Pt3Sn in I4/mmm by DFT (r2SCAN) -> enthalpy of formation -0.3 eV atom⁻¹ [observed: Pt3Sn (phase not stated): formation enthalpy = -200 kJ/mol]